DFT results

Calculations on Pb2ZrNbO6 in P4/mmm with MACE-MPA-0 (machine-learned potential) (remark: without LO-TO splitting) yield a maximum zone-center phonon frequency (no LO-TO splitting) of 615 cm⁻¹.
With PET-MAD-S 1.6 (machine-learned potential), we obtain for SbGaAs₂ in P4̄m2 (remark: without LO-TO splitting) a maximum zone-center phonon frequency (no LO-TO splitting) of 212 cm⁻¹.
Calculations on Mg₃Cd₃Cu₂O₈ in Pmm2 with SevenNet-l3i5 (machine-learned potential) (remark: without LO-TO splitting) yield a maximum zone-center phonon frequency (no LO-TO splitting) of 500 cm⁻¹.
Calculations on GeSi₇ in Amm2 with GFN1-xTB (tight binding) (remark: without LO-TO splitting) yield a maximum zone-center phonon frequency (no LO-TO splitting) of 442 cm⁻¹.